At the r²SCAN level, a Si vacancy with added 4 H near the interface of SiO2 on Si(001) (model 2) (2.7 Å into the Si from interface 1) (remark: one site in one model; includes a wider rearrangement of the stack; not checked against measurements) shows a ΔE_pass (molecular H2 reference, EF at Si midgap, negative if exothermic) of -1.76 eV.